Calculated properties

Crystal  Symmetry  Method  Remark  Mixing energy relative to TaCo2 and TaRu2 in the Fd-3m structure [meV per atom]
Ta2CoRu3  R-3m, No. 166  PBEsol  doubtful: the cell and its end members may not have kept one structure  -14.67